lithium silver bismuth antimonide (Li4Ag2BiSb) (P-4m2) was studied in DFT-PBE (remark: doubtful: it includes the strain energy of another functional's geometry), where its energy relative to the composition-weighted average of Li2AgBi and Li2AgSb in their F-43m forms equals 1.719 meV/atom.